DFT results

SnHfO4 (P-4m2, tetragonal) (in the HfTiO4 lattice) was studied in PBE, where its lowest optical phonon frequency at Γ (imaginary shown as negative) equals 55.08 cm⁻¹.